Simulation summary

| crystal | symmetry | theory | remark | formation energy referenced to the C2/m phases of Ga2Se3 and Ga2Te3 [meV atom⁻¹] |
|---|---|---|---|---|
| monoclinic Ga4Te5Se | No. 8 | HSE06+D3(BJ) | doubtful: it includes the strain energy of another functional's geometry | 18.28 |